Q: What does r2SCAN-D4//ωB97X-D3(BJ) give for the gas-phase dissociation Si(nPr)Cl → SiCl + nPr (remark: not checked against measurements)?
A: The bond dissociation energy at 0 K is 2.70 eV.

Q: What does HSE06//r2SCAN+rVV10 give for α-quartz SiO2(0001) with 9.7 geminal silanols per nm², after replacing 6.3 OH per nm² by F (simulation cell with a 1.44 nm² cross-section parallel to the surface)?
A: The highest occupied level of the slab (relative to vacuum) is -9.80 eV and the lowest unoccupied level of the slab (relative to vacuum) is -2.10 eV.

Task: estimate the transition-state theory on r2SCAN+rVV10 result for the reaction Si-N + H2 → Si-H + H-N of one molecule with one Si-N bond in hydrogenated amorphous silicon carbonitride (SiCN:H) with 39% H (modelled as Si36N22C28H54) (at one 1.73 Å bond picked as typical, with the attacked Si bonded to 2 N and 2 C, and the leaving N to 1 H and 2 Si at angles of 121° and 123° to the bond) (remark: not checked against measurements; the glass is a bond-switching model; no tunnelling or back reaction).
Answer: log10 of the prefactor in s⁻¹ (including the zero-point term, 900 °C) 10.5

Task: estimate the rev-vdW-DF2 result for *SiHF → *SiF + *H over Ir(211) (remark: the saddle is mainly another motion than the bond's breaking).
Answer: Si-H distance in the transition state (breaking bond) 1.51 Å, magnitude of the transition state's imaginary frequency (rigid slab) 86 cm-1, net Bader charge on the adsorbate in the transition state 0.67 e and zero-point correction to the forward barrier -0.03 eV

Task: estimate the PBEsol + Landauer transport result for θ-CuAl2 symmetric tilt grain boundary (101)[010] with substitutional W on Cu sites (1.08 solute atoms/nm²) (remark: the same calculation in r2SCAN missed its lab check on pure metals' clean boundaries; a lower structure of the clean boundary exists; may not be converged).
Answer: specific resistance added to the clean boundary's 0.21 fΩ m², specific resistance 0.847 fΩ m², mean electron reflection probability 46.2 % and Landauer conductance per area 0.5449 ×10¹⁵ S/m²

Task: estimate the PBEsol on HSE06 geometries result for Ru on the In site (Ru_In) in bixbyite In2O3 (Ia-3, #206) (charge +2, spin 3/2, on the In site with 6 O at a mean 2.18 Å, about S6 symmetry, nucleus: O with 4 In at 2.10 to 2.26 Å, 4.04 Å from the atom with the most spin, mean of 6 alike).
Answer: isotropic ¹⁷O hyperfine coupling a -2.56 MHz, axial ¹⁷O hyperfine coupling b (A∥ = a + 2b) -0.92 MHz, quadrupole coupling eQVzz/h of ¹⁷O -1.55 MHz and net spin on the atom (in its Voronoi cell) 0.033 electrons

Q: What does rev-vdW-DF2//r2SCAN+rVV10 give for the etch reaction Co(s) + 2 CH3COOH(g) → Co(CH3COO)2(g) + H2(g) of bulk Co (P63/mmc) (remark: only r2SCAN+rVV10 has a lab check's verdict; another spin state is close in energy)?
A: The overall reaction energy per atom removed is 1.91 eV.

Q: What does r2SCAN give for interstitial Na in organosilicate glass (SiCOH) with a CH3/Si ratio of 2/3 (charge state q = +1, lowest-energy site per supercell, averaged over supercells) (remark: the glass is a bond-switching model)?
A: The Bader charge of Na is 0.91 e and the net spin moment is 0 μB.

Q: What does r2SCAN with HSE06 band edges give for Zr on the Al site (Zr_Al) in CuAu-ordered GaAlAs2 (P-4m2, #115) (alloy with ordered site occupancies) (remark: this method missed its lab check)?
A: The highest stable charge is 1 e and the lowest stable charge is 0.00 e.

Q: What does PBEsol on r2SCAN geometries give for the prismatic-plane stacking fault on (11-20) in hexagonal CdS (P63mc, #186) (displacement vector 1/2[1-101]) (remark: not checked against measurements)?
A: The fault energy is 248 mJ/m².

Q: What does r2SCAN+rVV10 give for the band of the Ge-O stretch of OH bonded to Ge (one mode per cell) at the reacting site before the step O-H* + MoO2Cl2 → O-MoO2Cl* + HCl on germanium (100)-(2×1) surface with one OH group and one hydrogen atom per dimer and the groups lined up on one side of the row (cell covering 1.3 square nanometres)?
A: The harmonic wavenumber is 649 cm-1 and the harmonic wavenumber with D in place of H is 636 cm-1.

Q: What does LAK on r2SCAN geometries give for a Zn atom (bonded to 5 O; 3.46 Å from the defect) at an O vacancy holding one H (charge +1; as H on metal; the missing O was bonded to 3 In; nearest metals In at 2.1 Å, In at 2.2 Å, In at 2.6 Å, Zn at 3.3 Å and Zn at 3.5 Å) in amorphous mixed oxide of indium, gallium and zinc in the atomic proportions 3:1:2 (remark: such values missed their lab check; a learned potential made the glass)?
A: The quadrupole coupling C_Q of ⁶⁷Zn is 6.7 MHz.

Q: What does rev-vdW-DF2 give for solid V(NMe2)4 (molecular solid, space group: P-1, formula units per primitive cell: 4) (remark: this method missed its lab check on differences between like compounds; melting and decomposition are ignored; this method overstates metal-organics' vapor pressures, on average over tenfold; this functional's sublimation energies depend on the pseudopotentials)?
A: The log10 of the vapor pressure in Pa (0 °C) is 0.1, the log10 of the vapor pressure in Pa (25 °C) is 1.5, the log10 of the vapor pressure in Pa (50 °C) is 2.6, the log10 of the vapor pressure in Pa (100 °C) is 4.4 and the sublimation temperature at a vapor pressure of 1 Torr is 312 K.

Task: estimate the PBE0-D3(BJ)//ωB97X-D3(BJ) result for the gas-phase dissociation HfEt(NMe2)2 → Hf(NMe2)2 + C2H5 (remark: not checked against measurements).
Answer: bond dissociation energy at 0 K 2.79 eV

Q: What does r2SCAN + Boltzmann transport with a constant mean free path give for cubic Au3Cd (Pm-3m, #221) (r²SCAN geometry) (remark: not checked against measurements)?
A: The transverse orbital magnetoresistance Δρ/ρ (averaged over three axes, with field times mean free path at 100 T nm) is 2.4 %, the transverse orbital magnetoresistance Δρ/ρ (averaged over three axes, with field times mean free path at 1000 T nm) is 42 %, the longitudinal orbital magnetoresistance Δρ/ρ (averaged over three axes, with field times mean free path at 100 T nm) is 1.3 % and the longitudinal orbital magnetoresistance Δρ/ρ (averaged over three axes, with field times mean free path at 1000 T nm) is 17 %.

Q: What does LAK ΔSCF on r2SCAN geometries give for a random atom in amorphous In-Ga-Zn oxide (In:Ga:Zn = 3:1:1) (defect-free) (remark: not checked against measurements; a learned potential made the glass)?
A: The core-level O 1s binding-energy shift (relative to its element's mean in the defect-free film, mean over the 5 sites where it's bonded to 3 In) is -0.42 eV, the core-level O 1s binding-energy shift (relative to its element's mean in the defect-free film, mean over the 7 sites where it's bonded to 3 In and 1 Ga) is 0.29 eV, the core-level O 1s binding-energy shift (relative to its element's mean in the defect-free film, mean over the 4 sites where it's bonded to 4 In) is -0.06 eV, the core-level Zn 2p binding-energy shift (relative to its element's mean in the defect-free film, mean over 8 sites) is -0.10 eV, the core-level Zn 2p binding-energy shift (relative to its element's mean in the defect-free film, lowest of 8 sites) is -0.31 eV and the core-level Zn 2p binding-energy shift (relative to its element's mean in the defect-free film, highest of 8 sites) is 0.09 eV.

Task: estimate the r2SCAN result for a pair made of N on the O site and F on the O site (N_O–F_O) in monoclinic HfZrO4 (Pc, #7) (C1-symmetry defect of charge +2 at a 3-fold coordinated oxygen site, polar orthorhombic structure with alternating (001) layers of hafnium and zirconium) (remark: the structure may be metastable in r2SCAN).
Answer: bond length N-O (at the defect) 1.547 Å, mean distance from F to 2 Hf neighbours (for the defect's F) 2.191 Å and net spin moment 0 μB

Task: estimate the ωB97M-V/SMD//B3LYP-D4 result for the second transition state in the aqueous oxidation of the Si-H bond of Si(SiH3)2(OH)-H (a cluster model of silicon) by HO2⁻ (3 further explicit waters, etchant at 1 mol/L, multistep oxidation; at this point: H-O forms, Si-H breaks, O-O breaks and H transfer).
Answer: Si-H Wiberg bond order (bond to the leaving group) 0.53, intrinsic atomic orbital charge on the central Si 0.89 e and intrinsic atomic orbital charge on the leaving H -0.18 e

Q: What does binary-encounter-Bethe (BEB) theory on Hartree-Fock orbitals with an ωB97M-V threshold give for gaseous Sn(O)H (name: hydridooxotin) (remark: its ionization threshold is unsure)?
A: The peak total electron-impact ionization cross section is 5.61 Å².

Task: estimate the CCSD(T)//ωB97X-D3(BJ) result for the reaction CH2FCN(g) → CH2CN(g) + F(g) (parent molecule: fluoroacetonitrile) (remark: not checked against measurements).
Answer: bond dissociation energy at 0 K 4.19 eV

Task: estimate the r2SCAN result for anion-doped polar o-Hf0.5Zr0.5O2 with 3.12% of the anion sites occupied by N and 1.56% of the O sites vacant as charge compensation (biaxially strained (0%) (001) film, one Hf16Zr16O61N2 special quasi-random supercell, monodomain state, direction 1 the long axis and direction 3 the polar axis, with P measured from fluorite) (remark: not checked against measurements).
Answer: piezoelectric constant d33,f of a clamped film (along its normal) -2.54 pm/V

Task: estimate the r2SCAN result for P on the Si site (P_Si) in hafnon (HfSiO4) (total magnetic moment 1 μB for q = 0 and 0 μB for q = -1) (remark: one charge is never the lowest (negative U); it has rearranged away from the named sites; such energies were too low in their lab check).
Answer: vertical photoionization energy (electron release from charge -1) 4.85 eV and vertical emission energy if radiative (hole capture at charge -1) 1.14 eV

Q: What does PBE0-D3(BJ)//ωB97X-D3(BJ) give for the gas-phase DEA pathway of SiCl2(OSiH3) with SiCl2⁻ as the ionic fragment and SiH3O as the neutral fragment (remark: not checked against measurements)?
A: The thermochemical threshold energy at 0 K is 2.49 eV.

Task: estimate the LC-ωPBE-D3(BJ)/SMD//B3LYP-D4 result for neutral hydrolysis of the Si–N bond in SiH3-NHSiH3 (a cluster model of H-rich nitride or polysilazane) in aqueous solution (extra explicit H2O: 3, medium: pure water, path: associative, not the lowest found) (remark: this method missed its lab check; ωB97M-V's Si-N barriers are far below those from measured etch rates).
Answer: Gibbs energy barrier at 25 °C (largest rise from the reactants or any minimum reached first) 101.3 kJ/mol